compound  space group  case  theory  remark  result
orthorhombic NbReSi  Ima2, No. 46  structure optimized with r2SCAN, axes chosen so that b > a > c  HSE06  -  Sharvin conductance per unit area through the (001) plane 0.107 ×10¹⁵ S/m²; Sharvin conductance per unit area through the (100) plane 0.132 ×10¹⁵ S/m²; Sharvin conductance per unit area through the (010) plane 0.149 ×10¹⁵ S/m²; Sharvin conductance per unit area through the (110) plane 0.138 ×10¹⁵ S/m²; Sharvin conductance per unit area through the (101) plane 0.137 ×10¹⁵ S/m²; Sharvin conductance per unit area through the (011) plane 0.128 ×10¹⁵ S/m²
oxygen vacancy (V_O) close to the interface between amorphous HfO₂ and amorphous In₃GaZn₂O₈  -  0.5 Å into the amorphous In3GaZn2O8 from interface 1, total charge +1, reaction: H in the O vacancy → the vacancy + H on a nearby anion  HSE06  one path at one site in one model; the products have a lower arrangement; not checked against measurements  reverse barrier 1.32 eV; energy difference between final and initial states, E_f − Ei 0.09 eV